Relaxed structures from a DFT study of S on Si's site next to Sb on Si's site in Si (Fd-3m)

They can include metastable forms and reference structures, such as a clean host or a free molecule. Learned potentials proposed many of the starting structures, and made any amorphous part.

A periodic cell (SSbSi214, net moment 1 μB), relaxed in HSE06:
216
Lattice="16.3327 0 0 0 0 16.3327 0 -16.3327 0" pbc="T T T"
Si 6.127 -15.652 0.681
Si 11.592 -15.676 0.653
Si 0.781 -15.551 0.702
Si 3.428 -12.904 0.679
Si 8.856 -12.943 0.684
Si 14.295 -12.929 0.676
Si 0.681 -10.206 0.681
Si 6.125 -10.207 0.686
Si 11.567 -10.212 0.683
Si 3.39 -7.477 0.684
Si 8.819 -7.513 0.692
Si 14.284 -7.492 0.687
Si 6.12 -4.766 0.683
Si 11.498 -4.835 0.699
Si 0.657 -4.741 0.653
Si 3.404 -2.038 0.676
Si 8.84 -2.049 0.687
S 13.73 -2.604 1.242
Si 4.766 -14.29 2.04
Si 10.229 -14.318 2.04
Si 15.667 -14.277 2.038
Si 2.043 -11.567 2.04
Si 7.489 -11.577 2.041
Si 12.93 -11.573 2.041
Si 10.201 -8.859 2.047
Si 15.65 -8.851 2.044
Si 4.756 -8.844 2.041
Si 2.015 -6.104 2.04
Si 7.473 -6.132 2.047
Si 4.759 -3.402 2.041
Si 2.055 -0.665 2.038
Si 7.482 -0.683 2.044
Si 12.917 -6.143 2.054
Si 15.652 -3.508 2.147
Si 10.19 -3.416 2.054
Si 12.824 -0.682 2.146
Si 3.411 -15.651 3.411
Si 8.847 -15.66 3.404
Si 14.318 -15.676 3.379
Si 0.681 -12.921 3.411
Si 6.125 -12.932 3.403
Si 11.574 -12.942 3.398
Si 3.401 -10.208 3.403
Si 8.844 -10.218 3.407
Si 14.288 -10.212 3.405
Si 0.673 -7.486 3.404
Si 6.114 -7.489 3.408
Si 11.559 -7.502 3.412
Si 3.39 -4.759 3.398
Si 8.831 -4.773 3.412
Si 0.657 -2.015 3.38
Si 6.12 -2.044 3.405
Si 14.272 -4.835 3.474
Si 11.498 -2.061 3.474
Si 12.932 -14.318 4.743
Si 2.015 -3.401 4.743
Si 2.042 -14.291 4.763
Si 7.486 -14.293 4.76
Si 4.764 -11.569 4.761
Si 10.208 -11.581 4.763
Si 15.649 -11.568 4.769
Si 7.483 -8.85 4.765
Si 12.924 -8.859 4.771
Si 2.039 -8.847 4.76
Si 15.649 -6.169 4.807
Si 4.751 -6.124 4.763
Si 10.203 -6.129 4.768
Si 7.473 -3.408 4.771
Si 12.917 -3.416 4.782
Si 4.765 -0.683 4.769
Si 10.164 -0.684 4.807
Si 15.651 -0.682 4.777
Si 0.683 -15.65 6.128
Si 6.127 -15.655 6.124
Si 11.567 -15.66 6.124
Si 3.404 -12.929 6.122
Si 8.846 -12.937 6.125
Si 14.288 -12.943 6.115
Si 0.677 -10.206 6.124
Si 6.123 -10.21 6.125
Si 11.564 -10.218 6.127
Si 3.396 -7.486 6.125
Si 8.843 -7.49 6.129
Si 0.673 -4.766 6.124
Si 6.114 -4.769 6.128
Si 11.559 -4.773 6.141
Si 3.39 -2.045 6.116
Si 14.284 -2.049 6.131
Si 14.279 -7.513 6.152
Si 8.819 -2.053 6.152
Si 4.768 -14.289 7.48
Si 10.212 -14.293 7.485
Si 15.652 -14.291 7.484
Si 2.044 -11.565 7.48
Si 7.487 -11.57 7.484
Si 12.93 -11.577 7.483
Si 10.207 -8.85 7.489
Si 15.652 -8.858 7.497
Si 4.762 -8.846 7.484
Si 2.039 -6.121 7.485
Si 7.483 -6.126 7.489
Si 12.924 -6.132 7.498
Si 4.756 -3.403 7.483
Si 10.201 -3.408 7.498
Si 15.65 -3.405 7.489
Si 2.042 -0.681 7.484
Si 7.474 -0.681 7.497
Si 12.927 -0.683 7.489
Si 3.409 -15.652 8.838
Si 8.847 -15.655 8.844
Si 14.29 -15.652 8.844
Si 0.681 -12.924 8.838
Si 6.127 -12.93 8.845
Si 11.568 -12.932 8.846
Si 3.403 -10.206 8.845
Si 8.846 -10.21 8.848
Si 14.286 -10.207 8.846
Si 0.677 -7.485 8.844
Si 6.123 -7.487 8.848
Si 3.401 -4.764 8.846
Si 0.681 -2.042 8.844
Si 6.125 -2.047 8.846
Si 11.564 -7.489 8.857
Si 8.844 -4.769 8.857
Si 14.288 -4.766 8.851
Si 11.567 -2.044 8.851
Si 2.05 -14.282 10.192
Si 7.492 -14.289 10.204
Si 12.932 -14.29 10.205
Si 4.767 -11.566 10.204
Si 10.21 -11.569 10.207
Si 15.656 -11.554 10.193
Si 2.044 -8.841 10.204
Si 7.487 -8.846 10.209
Si 12.93 -8.844 10.215
Si 4.764 -6.122 10.207
Si 10.208 -6.124 10.22
Si 15.649 -6.13 10.206
Si 2.043 -3.401 10.206
Si 7.489 -3.402 10.215
Si 12.93 -3.402 10.212
Si 4.778 -0.677 10.193
Si 10.203 -0.683 10.206
Si 15.655 -0.678 10.202
Si 0.69 -15.642 11.548
Si 14.293 -12.904 11.543
Si 3.428 -2.04 11.543
Si 6.134 -15.652 11.562
Si 11.561 -15.651 11.56
Si 3.407 -12.926 11.564
Si 8.849 -12.929 11.567
Si 0.681 -10.199 11.562
Si 6.127 -10.206 11.569
Si 11.568 -10.208 11.57
Si 3.404 -7.483 11.567
Si 8.846 -7.486 11.575
Si 14.288 -7.477 11.582
Si 0.681 -4.772 11.56
Si 6.125 -4.764 11.57
Si 11.574 -4.759 11.581
Si 8.856 -2.045 11.582
Si 14.295 -2.038 11.567
Si 4.779 -14.282 12.921
Si 10.208 -14.291 12.93
Si 15.677 -14.241 12.88
Si 2.05 -11.554 12.921
Si 7.492 -11.565 12.928
Si 12.932 -11.567 12.928
Si 4.768 -8.841 12.928
Si 10.212 -8.847 12.932
Si 15.652 -8.846 12.93
Si 2.042 -6.124 12.93
Si 7.486 -6.121 12.932
Si 4.766 -3.401 12.928
Si 15.667 -3.4 12.916
Si 2.091 -0.656 12.88
Si 7.487 -0.681 12.929
Si 12.933 -0.665 12.916
Si 12.932 -6.104 12.957
Si 10.228 -3.401 12.956
Si 14.269 -15.551 14.19
Si 0.781 -2.063 14.19
Si 8.843 -15.65 14.289
Si 3.424 -15.642 14.281
Si 0.69 -12.909 14.281
Si 6.134 -12.924 14.29
Si 11.561 -12.921 14.29
Si 3.409 -10.199 14.291
Si 8.847 -10.206 14.294
Si 14.29 -10.206 14.291
Si 0.683 -7.489 14.289
Si 6.127 -7.485 14.294
Si 11.567 -7.486 14.299
Si 3.411 -4.772 14.29
Si 8.847 -4.766 14.299
Si 14.318 -4.74 14.315
Si 6.127 -2.042 14.291
Si 11.592 -2.014 14.314
Si 12.933 -14.277 15.637
Si 2.091 -14.242 15.627
Si 4.778 -11.554 15.649
Si 15.655 -11.564 15.649
Si 2.055 -3.4 15.637
Si 4.769 -0.678 15.649
Si 7.487 -14.291 15.652
Si 10.203 -11.568 15.655
Si 7.475 -8.858 15.652
Si 12.927 -8.851 15.654
Si 2.042 -8.846 15.652
Si 10.164 -6.169 15.655
Si 4.765 -6.13 15.655
Si 15.651 -6.138 15.653
Si 12.824 -3.508 15.653
Si 7.482 -3.405 15.654
Sb 15.567 -0.766 15.737
Si 10.194 -0.682 15.653

A periodic cell (SSbSi214, charge +1), relaxed in HSE06:
216
Lattice="16.3327 0 0 0 0 16.3327 0 -16.3327 0" pbc="T T T"
Si 6.115 -15.652 0.675
Si 0.68 -15.648 0.687
Si 11.561 -15.646 0.694
Si 3.403 -12.932 0.681
Si 8.843 -12.928 0.684
Si 14.286 -12.922 0.694
Si 0.681 -10.198 0.69
Si 6.124 -10.209 0.68
Si 11.568 -10.204 0.684
Si 3.406 -7.49 0.674
Si 8.848 -7.485 0.68
Si 14.291 -7.476 0.675
Si 0.681 -4.764 0.679
Si 6.13 -4.767 0.674
Si 11.572 -4.763 0.681
Si 3.403 -2.041 0.679
Si 8.837 -2.042 0.69
Si 14.287 -2.041 0.687
Si 4.763 -14.291 2.041
Si 15.65 -14.288 2.046
Si 2.039 -11.569 2.039
Si 7.484 -11.568 2.043
Si 4.765 -8.849 2.039
Si 10.207 -8.845 2.043
Si 15.648 -8.848 2.04
Si 2.044 -6.132 2.031
Si 7.488 -6.126 2.039
Si 12.93 -6.124 2.041
Si 4.772 -3.405 2.031
Si 10.208 -3.4 2.039
Si 15.652 -3.404 2.04
Si 2.044 -0.68 2.04
Si 7.487 -0.676 2.04
Si 12.927 -0.678 2.046
Si 10.204 -14.285 2.052
Si 12.925 -11.565 2.053
Si 3.406 -15.655 3.4
Si 8.852 -15.652 3.413
Si 14.293 -15.654 3.406
Si 0.679 -12.926 3.402
Si 6.126 -12.933 3.401
Si 11.568 -12.928 3.414
Si 3.406 -10.214 3.398
Si 8.848 -10.209 3.403
Si 14.291 -10.213 3.413
Si 0.686 -7.501 3.387
Si 6.129 -7.49 3.398
Si 11.572 -7.487 3.401
Si 3.413 -4.774 3.385
Si 8.854 -4.767 3.398
Si 14.294 -4.767 3.4
Si 0.685 -2.046 3.396
Si 6.141 -2.046 3.387
Si 11.565 -2.04 3.402
Si 15.655 -6.151 4.737
Si 2.054 -3.414 4.74
Si 4.79 -0.683 4.737
Si 2.046 -14.283 4.753
Si 7.486 -14.291 4.764
Si 12.934 -14.295 4.771
Si 4.767 -11.572 4.761
Si 10.206 -11.567 4.769
Si 15.651 -11.582 4.78
Si 2.044 -8.857 4.756
Si 7.488 -8.849 4.763
Si 12.93 -8.847 4.764
Si 4.77 -6.13 4.758
Si 10.211 -6.127 4.761
Si 7.496 -3.405 4.756
Si 12.923 -3.406 4.753
Si 10.221 -0.68 4.779
Si 15.658 -0.686 4.759
Si 0.7 -15.66 6.107
Si 6.128 -15.655 6.121
Si 3.405 -12.931 6.122
Si 8.846 -12.932 6.125
Si 0.681 -10.21 6.124
Si 6.13 -10.214 6.121
Si 11.572 -10.207 6.125
Si 3.413 -7.503 6.114
Si 8.854 -7.49 6.121
Si 14.294 -7.488 6.121
Si 0.71 -4.815 6.073
Si 6.142 -4.774 6.114
Si 11.57 -4.766 6.122
Si 3.455 -2.071 6.073
Si 14.299 -2.061 6.107
Si 8.849 -2.041 6.124
Si 11.592 -15.649 6.151
Si 14.288 -12.953 6.152
Si 15.636 -3.505 7.383
Si 2.144 -0.664 7.383
Si 4.774 -14.283 7.482
Si 10.205 -14.288 7.492
Si 15.69 -14.316 7.511
Si 2.047 -11.566 7.48
Si 7.488 -11.569 7.488
Si 12.927 -11.566 7.492
Si 4.772 -8.857 7.484
Si 10.208 -8.849 7.488
Si 15.652 -8.849 7.484
Si 2.054 -6.149 7.474
Si 7.496 -6.132 7.484
Si 12.922 -6.135 7.482
Si 4.788 -3.414 7.474
Si 10.206 -3.408 7.48
Si 7.488 -0.68 7.484
Si 12.956 -0.719 7.511
Si 3.421 -15.66 8.828
Si 8.841 -15.648 8.848
Si 6.126 -12.926 8.848
Si 11.521 -12.882 8.846
Si 3.403 -10.21 8.847
Si 8.837 -10.198 8.846
Si 14.287 -10.202 8.848
Si 0.685 -7.492 8.842
Si 6.141 -7.501 8.842
Si 11.565 -7.487 8.848
Si 3.455 -4.815 8.817
Si 8.849 -4.764 8.847
Si 14.299 -4.781 8.828
Si 6.132 -2.046 8.842
Si 14.197 -15.557 8.869
Si 0.676 -12.908 8.851
Sb 0.594 -1.955 8.934
Si 11.547 -2.037 8.851
Si 2.017 -14.316 10.17
Si 7.481 -14.288 10.21
Si 12.853 -14.214 10.233
Si 4.748 -11.582 10.209
Si 15.644 -11.555 10.216
Si 10.18 -11.541 10.222
Si 2.044 -8.849 10.208
Si 7.487 -8.848 10.212
Si 12.927 -8.842 10.21
Si 4.79 -6.151 10.205
Si 10.221 -6.109 10.209
Si 15.658 -6.129 10.202
Si 2.144 -3.505 10.224
Si 7.488 -3.404 10.208
Si 12.956 -3.377 10.17
Si 4.769 -0.686 10.202
Si 10.195 -0.672 10.216
S 15.056 -0.084 10.804
Si 6.122 -15.654 11.567
Si 11.54 -15.638 11.583
Si 3.376 -12.953 11.572
Si 8.833 -12.922 11.574
Si 14.277 -12.901 11.583
Si 0.68 -10.202 11.573
Si 6.115 -10.213 11.569
Si 11.561 -10.194 11.574
Si 3.406 -7.488 11.566
Si 8.852 -7.476 11.569
Si 14.293 -7.482 11.567
Si 0.7 -4.781 11.561
Si 6.128 -4.767 11.566
Si 11.592 -4.737 11.572
Si 3.421 -2.06 11.561
Si 8.841 -2.041 11.573
Si 0.659 -15.557 11.664
Si 14.197 -2.019 11.663
Si 4.757 -14.295 12.926
Si 10.188 -14.278 12.943
Si 2.035 -11.566 12.933
Si 7.475 -11.565 12.936
Si 12.917 -11.548 12.943
Si 4.763 -8.847 12.93
Si 10.204 -8.836 12.936
Si 15.65 -8.842 12.933
Si 2.046 -6.135 12.938
Si 7.486 -6.124 12.93
Si 12.934 -6.118 12.926
Si 4.774 -3.406 12.937
Si 10.205 -3.396 12.933
Si 15.691 -3.377 12.904
Si 2.017 -0.719 12.904
Si 7.481 -0.678 12.933
Si 15.627 -14.214 13.007
Si 12.854 -0.655 13.006
Si 3.376 -15.649 14.268
Si 8.833 -15.646 14.299
Si 14.277 -15.638 14.32
Si 0.681 -12.882 14.339
Si 6.113 -12.928 14.292
Si 11.562 -12.923 14.298
Si 3.403 -10.207 14.288
Si 8.843 -10.204 14.293
Si 14.286 -10.194 14.299
Si 0.679 -7.487 14.295
Si 6.126 -7.487 14.288
Si 11.568 -7.474 14.292
Si 3.405 -4.766 14.29
Si 8.846 -4.763 14.288
Si 14.288 -4.737 14.268
Si 0.676 -2.037 14.313
Si 6.126 -2.04 14.295
Si 11.521 -2.042 14.339
Si 4.767 -6.127 15.649
Si 15.651 -6.109 15.639
Si 4.748 -0.68 15.639
Si 2.035 -14.288 15.655
Si 7.475 -14.285 15.656
Si 12.917 -14.278 15.672
Si 4.758 -11.567 15.654
Si 10.202 -11.563 15.658
Si 15.639 -11.541 15.68
Si 2.039 -8.849 15.652
Si 7.484 -8.845 15.653
Si 12.925 -8.836 15.656
Si 10.206 -6.119 15.654
Si 2.047 -3.408 15.654
Si 7.488 -3.4 15.652
Si 12.927 -3.396 15.655
Si 10.18 -0.667 15.68
Si 15.644 -0.672 15.666

A periodic cell (SSbSi214, charge +1), relaxed in HSE06:
216
Lattice="16.3327 0 0 0 0 16.3327 0 -16.3327 0" pbc="T T T"
Si 11.594 -15.678 0.642
Si 0.655 -4.739 0.642
Si 6.126 -15.651 0.68
Si 0.783 -15.55 0.697
Si 3.429 -12.904 0.677
Si 8.86 -12.946 0.681
Si 14.296 -12.926 0.675
Si 0.682 -10.206 0.68
Si 6.126 -10.207 0.685
Si 11.566 -10.213 0.683
Si 3.386 -7.473 0.681
Si 8.819 -7.514 0.694
Si 14.282 -7.5 0.689
Si 6.12 -4.767 0.683
Si 11.492 -4.841 0.706
Si 8.833 -2.051 0.689
Si 3.407 -2.036 0.675
S 13.694 -2.638 1.277
Si 4.766 -14.288 2.038
Si 10.231 -14.318 2.045
Si 15.671 -14.274 2.034
Si 2.045 -11.567 2.038
Si 7.491 -11.58 2.042
Si 12.931 -11.573 2.04
Si 10.199 -8.861 2.047
Si 15.651 -8.853 2.045
Si 4.753 -8.842 2.042
Si 2.014 -6.102 2.045
Si 7.471 -6.133 2.047
Si 4.76 -3.401 2.04
Si 2.059 -0.662 2.034
Si 7.479 -0.682 2.045
Si 12.916 -6.154 2.055
Si 15.63 -3.498 2.136
Si 10.179 -3.417 2.055
Si 12.835 -0.703 2.136
Si 8.844 -15.659 3.406
Si 14.329 -15.678 3.377
Si 3.413 -15.649 3.41
Si 0.684 -12.92 3.41
Si 6.124 -12.931 3.403
Si 11.573 -12.937 3.398
Si 3.401 -10.208 3.403
Si 8.843 -10.219 3.408
Si 14.288 -10.213 3.406
Si 0.674 -7.489 3.406
Si 6.113 -7.49 3.408
Si 11.555 -7.507 3.416
Si 3.395 -4.76 3.398
Si 8.826 -4.778 3.416
Si 0.655 -2.004 3.377
Si 6.12 -2.044 3.406
Si 14.265 -4.841 3.479
Si 11.492 -2.068 3.479
Si 12.927 -14.318 4.74
Si 2.014 -3.406 4.74
Si 2.044 -14.289 4.762
Si 7.485 -14.292 4.761
Si 4.765 -11.568 4.761
Si 10.206 -11.581 4.765
Si 15.651 -11.568 4.767
Si 7.482 -8.851 4.765
Si 12.924 -8.861 4.772
Si 2.041 -8.848 4.761
Si 15.652 -6.173 4.811
Si 4.752 -6.127 4.765
Si 10.201 -6.132 4.771
Si 7.471 -3.409 4.772
Si 12.916 -3.417 4.792
Si 4.764 -0.682 4.767
Si 10.16 -0.68 4.811
Si 15.648 -0.685 4.785
Si 6.127 -15.655 6.124
Si 11.566 -15.659 6.127
Si 0.685 -15.647 6.127
Si 3.405 -12.928 6.122
Si 8.845 -12.936 6.126
Si 14.29 -12.946 6.111
Si 0.678 -10.206 6.124
Si 6.123 -10.21 6.126
Si 11.563 -10.219 6.129
Si 3.396 -7.488 6.126
Si 8.841 -7.492 6.13
Si 0.674 -4.767 6.127
Si 6.113 -4.77 6.129
Si 11.555 -4.777 6.145
Si 14.282 -2.051 6.138
Si 3.386 -2.043 6.111
Si 14.277 -7.514 6.153
Si 8.819 -2.056 6.153
Si 4.768 -14.288 7.479
Si 10.21 -14.292 7.487
Si 15.652 -14.291 7.484
Si 2.045 -11.564 7.479
Si 7.486 -11.57 7.485
Si 12.929 -11.579 7.481
Si 10.206 -8.851 7.49
Si 15.652 -8.857 7.496
Si 4.763 -8.846 7.485
Si 2.041 -6.123 7.487
Si 7.482 -6.127 7.49
Si 12.924 -6.133 7.5
Si 4.753 -3.403 7.481
Si 10.199 -3.409 7.5
Si 15.651 -3.407 7.492
Si 2.042 -0.681 7.484
Si 7.476 -0.68 7.496
Si 12.926 -0.682 7.492
Si 3.41 -15.65 8.837
Si 8.847 -15.655 8.845
Si 14.291 -15.651 8.845
Si 0.682 -12.923 8.837
Si 6.127 -12.93 8.845
Si 11.568 -12.931 8.847
Si 3.403 -10.206 8.845
Si 8.845 -10.21 8.849
Si 14.287 -10.207 8.845
Si 0.678 -7.486 8.845
Si 6.123 -7.487 8.849
Si 3.401 -4.764 8.847
Si 0.682 -2.042 8.845
Si 6.126 -2.046 8.845
Si 11.563 -7.49 8.858
Si 8.843 -4.77 8.858
Si 14.288 -4.767 8.851
Si 11.566 -2.044 8.851
Si 2.052 -14.281 10.191
Si 7.492 -14.288 10.203
Si 12.933 -14.288 10.205
Si 4.768 -11.565 10.204
Si 10.21 -11.568 10.207
Si 15.657 -11.554 10.192
Si 2.045 -8.841 10.203
Si 7.486 -8.846 10.208
Si 12.929 -8.842 10.218
Si 4.765 -6.122 10.207
Si 10.206 -6.127 10.219
Si 15.651 -6.129 10.207
Si 2.045 -3.4 10.205
Si 7.491 -3.403 10.218
Si 12.931 -3.401 10.211
Si 4.779 -0.676 10.192
Si 10.204 -0.682 10.207
Si 15.656 -0.676 10.201
Si 0.692 -15.64 11.545
Si 14.294 -12.904 11.542
Si 3.429 -2.039 11.542
Si 6.135 -15.65 11.561
Si 11.561 -15.649 11.558
Si 3.408 -12.925 11.563
Si 8.849 -12.928 11.566
Si 0.682 -10.198 11.561
Si 6.127 -10.206 11.568
Si 11.568 -10.208 11.57
Si 3.405 -7.483 11.566
Si 8.845 -7.488 11.575
Si 14.29 -7.473 11.585
Si 0.684 -4.772 11.558
Si 6.125 -4.764 11.57
Si 11.573 -4.76 11.576
Si 8.86 -2.043 11.585
Si 14.296 -2.036 11.564
Si 4.781 -14.281 12.92
Si 10.209 -14.289 12.927
Si 15.681 -14.239 12.878
Si 2.052 -11.552 12.92
Si 7.492 -11.565 12.927
Si 12.933 -11.567 12.926
Si 4.768 -8.841 12.927
Si 10.21 -8.848 12.93
Si 15.652 -8.846 12.93
Si 2.044 -6.124 12.927
Si 7.485 -6.123 12.93
Si 4.766 -3.4 12.926
Si 15.671 -3.395 12.912
Si 2.093 -0.651 12.878
Si 7.487 -0.681 12.93
Si 12.938 -0.662 12.912
Si 12.927 -6.102 12.957
Si 10.231 -3.406 12.957
Si 14.275 -15.55 14.188
Si 0.783 -2.058 14.188
Si 3.426 -15.641 14.279
Si 8.844 -15.647 14.286
Si 0.692 -12.906 14.279
Si 6.135 -12.923 14.289
Si 11.561 -12.92 14.287
Si 3.41 -10.198 14.289
Si 8.847 -10.206 14.293
Si 14.291 -10.206 14.289
Si 0.685 -7.489 14.286
Si 6.127 -7.486 14.293
Si 11.566 -7.489 14.298
Si 3.413 -4.772 14.287
Si 8.844 -4.767 14.298
Si 14.329 -4.739 14.316
Si 6.126 -2.042 14.289
Si 11.594 -2.004 14.316
Si 12.938 -14.274 15.633
Si 2.093 -14.24 15.623
Si 4.779 -11.554 15.647
Si 15.656 -11.563 15.648
Si 2.059 -3.395 15.633
Si 4.77 -0.676 15.648
Si 7.487 -14.291 15.652
Si 10.204 -11.568 15.653
Si 7.475 -8.857 15.652
Si 12.926 -8.853 15.653
Si 2.042 -8.845 15.652
Si 10.16 -6.173 15.651
Si 4.764 -6.129 15.653
Si 15.648 -6.147 15.656
Si 12.835 -3.498 15.674
Si 7.479 -3.407 15.653
Sb 15.565 -0.768 15.739
Si 10.186 -0.685 15.656
